Calculated properties

[r²SCAN] lithium chromium titanium sulfide Li2CrTi2S6 (C2/m): electron density-of-states effective mass = 3.1 mₑ, 300 K effective density of conduction-band states NC = 1.4e+20 per cm³, separation between the lowest conduction band and the next one of the same spin = 0.15 eV, hole mass = 1.9 mₑ, hole DOS mass mdh = 7.3 mₑ, effective valence band density of states (300 K) = 4.9e+20 per cm³
[r2SCAN+rVV10] lithium yttrium scandium telluride Li3Y2ScTe6 (C2/m): electron density-of-states effective mass = 1.1 mₑ, 300 K effective density of conduction-band states NC = 3.1e+19 per cm³, energy offset of the second conduction band from the first = 0.27 eV, hole mass = 0.56 mₑ, hole DOS mass mdh = 1.5 mₑ, effective valence band density of states (300 K) = 4.5e+19 per cm³
[r2SCAN+U+rVV10] cesium vanadium chloride Cs6VCl8 (Fm-3m): electron density-of-states effective mass = 0.39 mₑ, 300 K effective density of conduction-band states NC = 6e+18 per cm³, separation between the lowest conduction band and the next one of the same spin = 0.97 eV, separation between Ec↑ and Ec↓ = 0.07 eV, hole mass = 23 mₑ, hole DOS mass mdh = 15 mₑ
[r2SCAN+rVV10] thallium uranium plutonium telluride Tl3U2PuTe6 (C2/m): electron density-of-states effective mass = 6.9 mₑ, 300 K effective density of conduction-band states NC = 4.5e+20 per cm³, separation between the lowest conduction band and the next one of the same spin = 0.04 eV, hole mass = 1.0 mₑ, hole DOS mass mdh = 3.5 mₑ, effective valence band density of states (300 K) = 1.6e+20 per cm³
[r2SCAN+rVV10] K2SrCdBiSb (Pmc2_1): electron density-of-states effective mass = 0.082 mₑ, 300 K effective density of conduction-band states NC = 5.9e+17 per cm³, energy offset of the second conduction band from the first = 0.99 eV, hole mass = 0.52 mₑ, hole DOS mass mdh = 0.87 mₑ, effective valence band density of states (300 K) = 2e+19 per cm³
[r²SCAN] thallium palladium fluoride TlPdF6 (P-1): electron density-of-states effective mass = 2.2 mₑ, 300 K effective density of conduction-band states NC = 8e+19 per cm³, separation between the lowest conduction band and the next one of the same spin = 0.53 eV, hole mass = 15 mₑ, hole DOS mass mdh = 13 mₑ, effective valence band density of states (300 K) = 1.1e+21 per cm³
[r2SCAN+U] Ni3OF5 (P1): electron density-of-states effective mass = 20 mₑ, 300 K effective density of conduction-band states NC = 2.2e+21 per cm³, separation between the lowest conduction band and the next one of the same spin = 0.08 eV, hole mass = 7.0 mₑ, hole DOS mass mdh = 7.6 mₑ, effective valence band density of states (300 K) = 5.3e+20 per cm³
[r²SCAN] zinc indium aluminum sulfide ZnInAlS4 (I-4): electron density-of-states effective mass = 0.27 mₑ, 300 K effective density of conduction-band states NC = 3.5e+18 per cm³, energy offset of the second conduction band from the first = 1.18 eV, hole mass = 1.9 mₑ, hole DOS mass mdh = 8.6 mₑ, effective valence band density of states (300 K) = 6.4e+20 per cm³
[r2SCAN+U] Li3W(PO4)2 (C2/m): electron density-of-states effective mass = 2.3 mₑ, 300 K effective density of conduction-band states NC = 8.6e+19 per cm³, separation between the lowest conduction band and the next one of the same spin = 0.21 eV, hole mass = 24 mₑ, hole DOS mass mdh = 15 mₑ, effective valence band density of states (300 K) = 1.5e+21 per cm³
[r2SCAN+rVV10] cesium strontium chloride Cs2Sr3Cl8 (C2/m): electron density-of-states effective mass = 0.49 mₑ, 300 K effective density of conduction-band states NC = 8.7e+18 per cm³, energy offset of the second conduction band from the first = 0.96 eV, hole mass = 11 mₑ, hole DOS mass mdh = 13 mₑ, effective valence band density of states (300 K) = 1.2e+21 per cm³
[r2SCAN+rVV10] C11H8ClN3O (P-1): electron density-of-states effective mass = 8.0 mₑ, 300 K effective density of conduction-band states NC = 5.7e+20 per cm³, energy offset of the second conduction band from the first = 0.08 eV, hole mass = 4.4 mₑ, hole DOS mass mdh = 5.2 mₑ, effective valence band density of states (300 K) = 3e+20 per cm³
[r2SCAN+rVV10] Y3TeI7 (P3m1): electron density-of-states effective mass = 3.5 mₑ, 300 K effective density of conduction-band states NC = 1.6e+20 per cm³, energy offset of the second conduction band from the first = 0.00 eV, hole mass = 1.2 mₑ, hole DOS mass mdh = 2.4 mₑ, effective valence band density of states (300 K) = 9.1e+19 per cm³
[r²SCAN] LiAm(CN2)2 (P2_1/m): electron density-of-states effective mass = 6.9 mₑ, 300 K effective density of conduction-band states NC = 4.5e+20 per cm³, separation between the lowest conduction band and the next one of the same spin = 0.00 eV, separation between Ec↑ and Ec↓ = 2.55 eV, hole mass = 2.4 mₑ, hole DOS mass mdh = 1.6 mₑ
[r²SCAN] InCmS3 (Pmc21): electron density-of-states effective mass = 1.3 mₑ, 300 K effective density of conduction-band states NC = 3.9e+19 per cm³, separation between the lowest conduction band and the next one of the same spin = 0.01 eV, hole mass = 1.9 mₑ, hole DOS mass mdh = 2.6 mₑ, effective valence band density of states (300 K) = 1e+20 per cm³
[r²SCAN] AlAsO4 (C222_1): electron density-of-states effective mass = 0.53 mₑ, 300 K effective density of conduction-band states NC = 9.8e+18 per cm³, energy offset of the second conduction band from the first = 2.07 eV, hole mass = 3.8 mₑ, hole DOS mass mdh = 3.2 mₑ, effective valence band density of states (300 K) = 1.5e+20 per cm³
[r2SCAN+rVV10] Rb3YNp2S6 (C2/m): electron density-of-states effective mass = 0.71 mₑ, 300 K effective density of conduction-band states NC = 1.5e+19 per cm³, separation between the lowest conduction band and the next one of the same spin = 0.42 eV, separation between Ec↑ and Ec↓ = 0.34 eV, hole mass = 1.4 mₑ, hole DOS mass mdh = 1.6 mₑ
[r2SCAN+rVV10] cesium niobium bromide CsNb4Br11 (Pmma): electron density-of-states effective mass = 2.8 mₑ, 300 K effective density of conduction-band states NC = 1.2e+20 per cm³, energy offset of the second conduction band from the first = 0.00 eV, hole mass = 2.9 mₑ, hole DOS mass mdh = 5.5 mₑ, effective valence band density of states (300 K) = 3.2e+20 per cm³
[r2SCAN+U] double perovskite Bi2NiMnO6 (P2_1/c): electron density-of-states effective mass = 0.51 mₑ, 300 K effective density of conduction-band states NC = 9.2e+18 per cm³, separation between the lowest conduction band and the next one of the same spin = 0.00 eV, separation between Ec↑ and Ec↓ = 1.16 eV, hole mass = 1.5 mₑ, hole DOS mass mdh = 2.4 mₑ
[r²SCAN] ZrSn(PO4)2 (C2/m): electron density-of-states effective mass = 3.5 mₑ, 300 K effective density of conduction-band states NC = 1.7e+20 per cm³, energy offset of the second conduction band from the first = 0.30 eV, hole mass = 1.7 mₑ, hole DOS mass mdh = 2.7 mₑ, effective valence band density of states (300 K) = 1.1e+20 per cm³
[r2SCAN+rVV10] BaAcO2Br (I4mm): electron density-of-states effective mass = 0.53 mₑ, 300 K effective density of conduction-band states NC = 9.6e+18 per cm³, energy offset of the second conduction band from the first = 1.44 eV, hole mass = 2.4 mₑ, hole DOS mass mdh = 9.6 mₑ, effective valence band density of states (300 K) = 7.4e+20 per cm³
[r2SCAN+rVV10] cesium sodium lutetium arsenide Cs2NaLuAs2 (Ibam): electron density-of-states effective mass = 0.54 mₑ, 300 K effective density of conduction-band states NC = 9.9e+18 per cm³, energy offset of the second conduction band from the first = 0.13 eV, hole mass = 1.3 mₑ, hole DOS mass mdh = 2.3 mₑ, effective valence band density of states (300 K) = 8.5e+19 per cm³
[r²SCAN] copper fluoride CuF2 (Pbca): electron density-of-states effective mass = 24 mₑ, 300 K effective density of conduction-band states NC = 2.9e+21 per cm³, separation between the lowest conduction band and the next one of the same spin = 0.00 eV, hole mass = 5.1 mₑ, hole DOS mass mdh = 5.9 mₑ, effective valence band density of states (300 K) = 3.6e+20 per cm³
[r²SCAN] CdPt(PO4)2 (C2/m): electron density-of-states effective mass = 6.8 mₑ, 300 K effective density of conduction-band states NC = 4.4e+20 per cm³, energy offset of the second conduction band from the first = 0.64 eV, hole mass = 3.7 mₑ, hole DOS mass mdh = 4.9 mₑ, effective valence band density of states (300 K) = 2.7e+20 per cm³
[r2SCAN+rVV10] copper tin chloride Cu2SnCl6 (R3): electron density-of-states effective mass = 0.57 mₑ, 300 K effective density of conduction-band states NC = 1.1e+19 per cm³, energy offset of the second conduction band from the first = 2.90 eV, hole mass = 4.1 mₑ, hole DOS mass mdh = 8.5 mₑ, effective valence band density of states (300 K) = 6.2e+20 per cm³
[r²SCAN] Tl3Mg2US6 (C2/m): electron density-of-states effective mass = 5.4 mₑ, 300 K effective density of conduction-band states NC = 3.1e+20 per cm³, separation between the lowest conduction band and the next one of the same spin = 0.01 eV, hole DOS mass mdh = 22 mₑ, effective valence band density of states (300 K) = 2.7e+21 per cm³, energy separation to the next valence band of the same spin = 0.15 eV
[r²SCAN] KC4O2F2 (P2/c): electron density-of-states effective mass = 2.5 mₑ, 300 K effective density of conduction-band states NC = 9.7e+19 per cm³, energy offset of the second conduction band from the first = 0.04 eV, hole mass = 20 mₑ, hole DOS mass mdh = 16 mₑ, effective valence band density of states (300 K) = 1.6e+21 per cm³
[r2SCAN+rVV10] cesium calcium iodide Cs3Ca2I7 (I4/mmm): electron density-of-states effective mass = 1.1 mₑ, 300 K effective density of conduction-band states NC = 2.7e+19 per cm³, energy offset of the second conduction band from the first = 0.06 eV, hole mass = 3.4 mₑ, hole DOS mass mdh = 5.1 mₑ, effective valence band density of states (300 K) = 2.9e+20 per cm³
[r2SCAN+rVV10] rubidium tin bromide Rb6SnBr8 (R-3): electron density-of-states effective mass = 6.0 mₑ, 300 K effective density of conduction-band states NC = 3.7e+20 per cm³, energy offset of the second conduction band from the first = 0.06 eV, hole mass = 13 mₑ, hole DOS mass mdh = 7.0 mₑ, effective valence band density of states (300 K) = 4.6e+20 per cm³
[r2SCAN+rVV10] C20H12ClO2PS (P-1): electron density-of-states effective mass = 7.2 mₑ, 300 K effective density of conduction-band states NC = 4.8e+20 per cm³, energy offset of the second conduction band from the first = 0.04 eV, hole mass = 26 mₑ, hole DOS mass mdh = 12 mₑ, effective valence band density of states (300 K) = 9.9e+20 per cm³
[r2SCAN+rVV10] C15H17N3O5 (P21): electron density-of-states effective mass = 11 mₑ, 300 K effective density of conduction-band states NC = 8.6e+20 per cm³, energy offset of the second conduction band from the first = 0.00 eV, hole mass = 7.1 mₑ, hole DOS mass mdh = 8.5 mₑ, effective valence band density of states (300 K) = 6.2e+20 per cm³
[r²SCAN] barium actinium neptunium oxide BaAcNpO6 (P-31c): electron density-of-states effective mass = 48 mₑ, 300 K effective density of conduction-band states NC = 8.3e+21 per cm³, energy offset of the second conduction band from the first = 0.00 eV, hole mass = 2.2 mₑ, hole DOS mass mdh = 4.5 mₑ, effective valence band density of states (300 K) = 2.4e+20 per cm³
[r2SCAN+U] orthorhombic LuFeO3: electron density-of-states effective mass = 3.5 mₑ, 300 K effective density of conduction-band states NC = 1.6e+20 per cm³, separation between the lowest conduction band and the next one of the same spin = 0.00 eV, hole mass = 3.5 mₑ, hole DOS mass mdh = 10 mₑ, effective valence band density of states (300 K) = 8e+20 per cm³